At the HISS level, an O vacancy with added H and F near the a-Al2O3/a-SiO2 interface (d_int = 0.6 Å (in a-Al2O3, from interface #1)) (remark: one site in one model; a lower structure may be missing; includes a wider rearrangement of the stack; not checked against measurements) shows an energy of the passivating reaction with atom exchange against H2 and F2 molecules (negative when exothermic), Fermi level mid-gap in amorphous Al2O3 of -5.87 eV and a passivation reaction energy (negative if exothermic) from HF, Fermi level at mid-gap of amorphous Al2O3 of -2.83 eV. According to r²SCAN, an O vacancy with added H and F near the interface of SiO2 on Si(001) (model 2) (distance from interface 1 into the Si: 0.8 Å) (remark: one site in one model; not checked against measurements) has a passivation reaction energy (negative if exothermic) exchanging atoms with H2 molecules and F2 molecules at a Fermi level at mid-gap of Si of -3.80 eV and a passivation reaction energy (negative if exothermic) from HF (Fermi level at mid-gap of Si) of -0.99 eV.